{"formula": "Ni substituting for Al at the Σ5 (310)[001] symmetric tilt grain boundary in L12 Al3Sc", "case": "substituting for Al 0.4 Å from the boundary plane, one solute atom per 1.06 nm²", "xc": "r2SCAN", "remark": "not checked against measurements", "segregation energy E_seg (zero: solute substituting in bulk Al3Sc, negative: bound) [eV]": -0.71}